Computed values

| crystal | symmetry | system | functional | remark | top optical phonon [cm⁻¹] |
|---|---|---|---|---|---|
| tetragonal LaNb2Ru3 intermetallic | P4/mmm | (100) biaxial strain, ε = +1.6% | DFT-r2SCAN | without LO-TO splitting | 263 |